First-principles data

crystal & symmetry & functional & abs(E_c↑ − E_c↓) [eV] & energy separation to the next conduction band at the CBM [eV] & smallest separation ΔE_min to the next band for near-edge hole states [eV] & hole effective mass in the lightest direction [m_e] & highest hole effective mass in any crystal direction [m_e] & energy separation between the VBM and the opposite-spin valence band edge [eV] \\
\hline
calcium orthoplumbate & Pbam, No. 55 & a calculation of effective masses (r2SCAN on HSE06's structure, without spin-orbit coupling) & 0.00 & 1.30 & 0.22 & 1.23 & 4.83 & 0.00 \\